Simulation summary

r2SCAN+rVV10 run on amorphous SiO2 with 4.1 OH per nm², reaction O-H* + RuO4 → O-RuO3(OH)* at a full inhibitor layer of butanoic acid (bound by nPrCOOH + OH* → C4H7O2* + H2O; 3.4 per nm²), less one molecule per cell,, 1.45 nm² cell (remark: one patch of a glass that a learned potential made; the slab has a lower form) finished: shortest reacting H–O distance at the TS (of 4) = 1.06 Å, reacting H-O distance at the transition state, longest of 4 = 1.42 Å, reacting Ru-O distance at the transition state = 2.21 Å